Calculated properties

## Nb adatom on a free-standing 1T-HfS$_2$ monolayer with a nearest-neighbour S divacancy across the layer, one vacancy in the top and one in the bottom face
HSE06+rVV10 on r2SCAN+rVV10 geometries results
remark: not checked against measurements
trans-sheet penetration energy barrier measured from the as-landed position: 2.33 eV

## diffusion of the pair of substitutional P and a vacancy on Ni sites in bulk CsCl-type NiAl
PBEsol results
remark: not checked against measurements; a path might leave an antisite behind
activation barrier for migration: 1.95 eV

## α-quartz GeO2 (space group P3121), vacancy of Ge, net spin 0 μB at charge 0 and 1 μB at charge -1, in a metastable form at charge -1
r²SCAN results
remark: one charge is never the lowest (negative U); such barriers missed their lab check, and real ones can be far lower
classical activation energy for hole capture at charge -1, from the CC diagram: 1.56 eV

## aqueous species Cu(C$_3$H$_4$N$_2$)$_2$(OH)(H$_2$O)$_2$⁺, square pyramidal, doublet, ligand bound by 2 ring N, protonated at ring N ×2; ligand, in any protonation state: imidazole
B3LYP-D4/C-PCM with no outer waters results
O–H distance for the bond involving the most positive hydrogen atom: 0.971 Å
ZPE correction: 544.4 kJ mol⁻¹
coordination number of the Cu center: 5

## hydroxylated wurtzite ZnO(0001) (5.6 bridging OH/nm²), surface O atom (bonded to H and Zn; accepting an H bond from N, accepting an H bond from O; 0.6 Å above the adsorbate-free surface's top heavy atom; one of 2 alike) beside intact adsorbed NH3, coverage 0.92 per nm²
PBEsol ΔSCF on r2SCAN+rVV10 geometries results
remark: the slab has an unscreened polarization field; the slab's own field lowers the top's lines by roughly 0.2 eV against the substrate's; a bond of the surface opens
E$_B$(O 1s) (adsorbate-free surface E$_{vac}$ = 0, calibrated to one experimental line): 534.02 eV
ΔBE(O 1s) vs. the substrate peak: 0.49 eV

## amorphous ZrSiO$_4$ network, one Ar atom
r2SCAN+rVV10 results
remark: not checked against measurements; a learned potential made the glass
permeation energy barrier ΔE$_{perm}$ (top of the easiest pathway through the glass, with the free gas as zero), median value for 5 cells: 2.58 eV
E$_{top}$ − E$_{gas}$ for permeation, ZPE included (highest point of the easiest path through the glass above the free-gas level, 5-cell median): 2.61 eV
diffusion energy barrier ΔE$_{diff}$ (top of the easiest pathway through the glass, with the lowest-energy site as zero), median value for 5 cells: 2.33 eV
ZPE-corrected diffusion barrier (highest point on the lowest-barrier path through the glass, relative to the most stable site, median of 5 cells): 2.33 eV

## Ir(hfac)(CO)2 adsorbed on Ir(211) precovered with 2.2 Si per nm², 1.82 nm² cell, hfac: hexafluoroacetylacetonate
rev-vdW-DF2 results
d$_{min}$(Ir–Si), adsorbate Ir to surface Si: 2.38 Å
shortest bond from adsorbate Ir to surface Ir: 2.80 Å
d$_{min}$(C–Ir), adsorbate C to surface Ir: 1.97 Å
d$_{min}$(O–Si), adsorbate O to surface Si: 1.92 Å
d$_{min}$(O–Ir), adsorbate O to surface Ir: 2.11 Å
length of the longest Ir-C bond within the adsorbed species: 1.97 Å

## Ir(111)/w-Ga$_{0.67}$Sc$_{0.33}$N(0001)/Ir(111) capacitor in short circuit, 8 cation planes thick, ordered alloy with zigzag chains of the rarer cation, fcc Ir strained to fit the film, abrupt single-domain model
r2SCAN+rVV10 results
remark: not checked against measurements
lowest eigenvalue of the in-plane strain tensor of the electrode matched to the film (tension positive): 1.1 %
first principal strain ε$_1$ of the electrode lattice-matched to the film (tension positive): 1.1 %

## [1$\bar{1}$0]-axis Σ11 (113) symmetric tilt CSL boundary with nickel solute atoms in body-centred cubic molybdenum, 1.01 solute atoms per nm²
r²SCAN results
remark: this method missed its lab check
E$_{seg}$ at the most stable site (reference: most stable site in bulk Mo, negative = bound): -1.53 eV

## hexafluoroacetylacetone (enol) adsorbed on fluorinated bixbyite In2O3(111), with 3.4 bridging F per nm², coverage 0.56 per nm², intact
r2SCAN+rVV10 results
remark: at best metastable, as a reacted form is lower in r2SCAN+rVV10; a bond of the surface opens
net QTAIM charge of the adsorbate: -0.04 e
change in vacuum level on adsorption: 0.24 eV

## solid Yb2(dme)2(C3HF6O)6 (C3HF6O has SMILES [O-]C(C(F)(F)F)C(F)(F)F), molecular crystal, space group P21/c, 2 formula units per primitive cell, an ordered model of a disordered crystal
rev-vdW-DF2 results
mean bond length ⟨d(Yb–O)⟩: 2.241 Å
average bridged Yb–Yb distance: 3.762 Å
closest intermolecular F···C contact: 2.94 Å
nearest F–F distance between neighbouring molecules: 2.67 Å
closest intermolecular F···H contact: 2.47 Å

## gaseous BMe2(SiMe3), name: dimethyl(trimethylsilyl)borane
ωB97M-V without VV10//ωB97X-D3(BJ) results
permanent dipole moment: 0.36 D

## sinoite (Si$_2$N$_2$O), Mn at the Si position, charge +1, spin 1, about C1 symmetry, nucleus: N with 1 Mn at 1.75 Å and 2 Si at 1.75 to 1.77 Å, 1.75 Å from the atom with the most spin
PBEsol on HSE06 geometries results
isotropic ¹⁴N hfcc: -3.03 MHz
¹⁴N dipolar HFCC A$_{dip}$ (A∥ = A$_{iso}$ + 2A_dip): -1.11 MHz
¹⁴N nuclear quadrupole coupling constant: 1.18 MHz
Voronoi atomic spin population ρ: 0.044 electrons

## intermediate of the gas-phase ligand exchange Pt(acac)2 + SiH(CH3)3 → PtH(acac) + Si(CH3)3(OC(CH3)(CHC(CH3)(O))), singlet, whose only reacting bonds are the old Pt-O and the new Pt-H; acac: acetylacetonate
ωB97M-V//ωB97X-D3(BJ) results
remark: not checked against measurements
ΔH_298 with respect to the isolated reactants: -47.4 kJ mol⁻¹

## NiAl$_3$ (space group Pnma), Al vacancy defect adjacent to a N interstitial, vacancy on the 8d Al site
RPBE results
remark: not checked against measurements; a lower pair with a displaced host atom isn't counted; only metastable, as the same atoms are lower as a pair
E$_f$ − E$_f$,min for N sites, Al-rich limit bounded by zero native defect formation energy: 2.52 eV
E$_f$ − E$_f$,min for N sites, Ni-rich limit bounded by zero native defect formation energy: 1.19 eV
relative formation energy of N (most stable site = 0) at chemical potentials midway between the two limits: 1.48 eV

## a-Ga-Zn-O (cation ratio Ga:Zn = 5:1), Ga atom (bonded to 5 O; 3.49 Å from the defect) at an O vacancy holding two H (charge 0; as two H on metals; the missing O was bonded to 3 Ga; nearest metals Ga at 1.7 Å, Ga at 1.9 Å, Ga at 2.3 Å, Ga at 3.3 Å and Ga at 3.4 Å)
r²SCAN results
remark: not checked against measurements; a learned potential made the glass; with the core hole its sign may differ
Ga 1s XPS binding energy shift (initial-state approximation) referenced to the mean of all Ga sites in the defect-free film: 0.18 eV
Ga 1s binding energy shift in the initial-state approximation, relative to the same atom without the defect: 0.07 eV

## MoO$_3$ model cluster MoO$_2$(OH)-OMoO$_2$OH at the second intermediate of its molybdenum–oxygen bond cleavage by HF in aqueous medium, 6 further explicit waters, etchant at 1 mol/L, a path on which the metal first binds the new group; at this point: with the bond whole and a new group other than water on the metal
B3LYP-D4/C-PCM results
internuclear distance of the scissile Mo–O bond to the leaving group: 1.950 Å
new Mo–F bond length: 1.919 Å
angle between the newly bound group and the leaving group at the reaction center: 152 deg

## interstitial nickel impurity in amorphous hydrogenated silicon-rich nitride (SiN:H, 13% H), charge 0, mean over cells
r²SCAN results
remark: not checked against measurements; the glass is a bond-switching model
overall barrier to travel 10 Å from the most stable position: 2.14 eV

## pristine TiC(100), ordered monolayer of the phosphonic acid C8H19O3P (R-PO(OH)2 → RPO3H* + ½ H2, R = octyl), 3.06 molecules per nm², 2 per cell
optB88-vdW on rev-vdW-DF2 geometries results
remark: not checked against measurements
reaction energy per molecule relative to the uncoated surface and gas-phase molecules (negative = favorable): -2.68 eV

## Ag (space group Fm$\bar{3}$m), substitutional Fe dopant
PBEsol on r2SCAN geometries results
remark: not checked against measurements
solution energy of Fe relative to bulk Fe: 1.33 eV

## HCl* → Cl* + H* step on Si-terminated PtSi(011) (axis convention b < a < c) carrying a preadsorbed platinum density of 7.6 per nm², 1.58 nm² cell
RPBE//rev-vdW-DF2 results
remark: not checked against measurements; an adsorbed state may be short-lived; the surface itself rearranges; the layer rearranges into a lower form than its reference; the layer has a lower arrangement that the search missed
reaction energy with each species adsorbed separately: -1.61 eV

## clean β-Ga$_2$O$_3$ (010) surface, ordered monolayer of the thiol C10H5F17S (R-SH → RS* + H*, R = 1H,1H,2H,2H-perfluorodecyl, H* on a surface anion), 1.46 molecules per nm², 1 per cell
r2SCAN+rVV10 on rev-vdW-DF2 geometries results
remark: this kind of calculation missed its lab check; such changes were mostly too negative
Φ$_{coated}$ − Φ$_{uncoated}$ (step in E$_{vac}$ at zero band bending): -0.92 eV

## InP (space group F$\bar{4}$3m), ordered alloy with Sn substituting for 1 of 8 In atoms, neutral In7SnP8 cell of symmetry F-43m, in tension along [111], other stresses relaxed
r²SCAN results
transverse strain ε$_⊥$ orthogonal to [1$\bar{1}$0] and the load under an applied tensile strain of 1%: -0.3 %
transverse strain ε$_⊥$ orthogonal to [1$\bar{1}$0] and the load under an applied tensile strain of 2.5%: -0.8 %
transverse strain ε$_⊥$ orthogonal to [1$\bar{1}$0] and the load under an applied tensile strain of 5%: -1.4 %
transverse strain ε$_⊥$ orthogonal to [1$\bar{1}$0] and the load under an applied tensile strain of 7.5%: -1.9 %
transverse strain ε$_⊥$ orthogonal to [1$\bar{1}$0] and the load under an applied tensile strain of 10%: -2.3 %
transverse strain ε$_⊥$ orthogonal to [1$\bar{1}$0] and the load under an applied tensile strain of 12.5%: -2.6 %

## ($\bar{1}$11)-oriented monoclinic ZrO$_2$ after surface hydroxylation (4.5 × 10¹⁴ OH/cm² in bridging sites), Cl atom (bonded to Al, and to Zr of the surface; accepting an H bond from O) of intact adsorbed AlCl3, coverage 0.75 per nm²
PBEsol ΔSCF on r2SCAN+rVV10 geometries results
remark: not checked against measurements; a bond of the surface opens
ΔBE(Cl 2p3/2) vs. Cl bonded to Al in AlCl$_3$(g): -2.56 eV